fcc Pt(100)/orthorhombic PbCl2(100) Schottky contact by r2SCAN+rVV10 with HSE06 band edges (remark: this method failed a lab check: a barrier's change between two metals on one substrate) => electron barrier 2.01 eV, hole barrier 2.24 eV
P-3m1 MgBr2(0001) on I4/mmm K2HgO2(110), fit 2 by r2SCAN+rVV10 => work of separation 0.196 J/m², shortest distance across 3.42 Å, interface dipole -0.0393 eV
In2Se3-oct/TeO2 heterobilayer by r2SCAN+rVV10 with HSE06 band edges => electron barrier from the lower sheet into the upper -2.43 eV
hexagonal Zr8Te (zirconium telluride) (P-6m2, hexagonal) by DFT (r2SCAN) => largest atomic moment 0.24 μB, magnetisation 0.07 T, size of the spin polarisation at Fermi level 12 %, lead of parallel spins over the best other order 5 meV per magnetic atom